IrCp adsorbed on Ir(111) precovered with 3.9 N per nm² (lateral cell area: 1.03 nm²) was studied in rev-vdW-DF2 (remark: this method missed its lab check on clean surfaces), where its formation energy with Ir(s), CH$_4$(g) and H$_2$(g) as reference states equals 5.04 eV and its ΔE$_{ads}$ relative to the clean surface (positive = weaker adsorption) equals 0.12 eV.

CH$_2$C(O)CHCO adsorbed on the Pt (111) facet was studied in rev-vdW-DF2 (remark: this method missed its lab check), where its reaction energy to form it from the gases CH$_4$, H$_2$O and H$_2$ equals 4.74 eV.